First-principles data

Ba2Pd4As3Bi (space group C222), Cu substituting for Pd (site 2 of 3), 1 in 12
functional: DFT (PBEsol)
substitution energy: 0.59 eV